Calculated properties

With PBEsol at r2SCAN's lattice, we obtain for the Si_{Y}–V_{O} complex in C-type Y₂O₃ (charge -1, C1 symmetry) an average distance between the defect Si atom and 2 neighboring O atoms of 1.741 Å.